orthorhombic NiGe in Pnma, (010) surface, 6.9 Å film by vdW-DF-cx → N(E) within ~0.2 eV of EF 0.496 states/eV per atom
Nb2W2MoS10 in Cm, two-dimensional structure, 1 layer by rVV10 → N(E) within ~0.2 eV of EF 0.388 states/eV per atom